Q: What does r2SCAN give for orthorhombic Hf2IrPd (space group Cmcm, no. 63)?
A: The ε′(633 nm) is 0.77 and the Im(ε) at 633 nm is 19.

Q: What does r2SCAN give for cubic Sc3MgN (space group Pm-3m, no. 221)?
A: The ε′(633 nm) is 5.1 and the Im(ε) at 633 nm is 15.